Computed values

- α-cristobalite SiO₂(101) surface with 4.9 single silanol groups per nm², C atom (in C2H5S; bonded to 2 H, C and S) of the adsorbed product of the step OH* + EtSH → SEt* + H2O, surface concentration Γ = 0.61 nm⁻²: r2SCAN ΔSCF on r2SCAN+rVV10 geometries (remark: its lab check passed, but had no case like this; the product may have lower forms) core-level C 1s binding energy (from the vacuum level of the adsorbate-free surface, calibrated to one measured line) 291.26 eV